Computed values

We ran DFT (r2SCAN) on a neutral Al vacancy in Pd4In3Al (R3) (32-atom cell) and found that its DOS near EF (about ±0.4 eV) is 0.364 states/eV per atom.